Simulation summary

Task: estimate the HSEsol result for NiSnF₆ (R-3, rhombohedral).
Answer: lowest Γ-point phonon frequency excluding acoustic modes (imaginary reported as negative) 112.6 cm-1

Task: estimate the MACE-MPA-0 (machine-learned potential) result for Ta₅Hg (P4/mmm, tetragonal) (same cell size and shape as Zr₅Hg).
Answer: lowest Γ-point phonon frequency excluding acoustic modes (imaginary reported as negative) -41.13 cm-1

Task: estimate the PBEsol result for BaMg₄Ga₂Pb (P4/mmm, tetragonal).
Answer: lowest Γ-point phonon frequency excluding acoustic modes (imaginary reported as negative) 64.93 cm-1

Q: What does r2SCAN give for OsP4 (C2221)?
A: The lowest Γ-point phonon frequency excluding acoustic modes (imaginary reported as negative) is 130.5 cm-1.